DFT results

Task: estimate the PET-OMAD-S (machine-learned potential) result for SrBe$_{2}$N$_{2}$ (strontium beryllium nitride) (I4/mcm, #140).
Answer: mean lattice thermal conductivity at 300 K 14.49 W/(m K), lattice thermal conductivity across the c axis at 300 K 17.95 W/(m K), lattice thermal conductivity along the c axis at 300 K 7.551 W/(m K) and mean lattice thermal conductivity at 300 K with a single isotope of each element 14.55 W/(m K)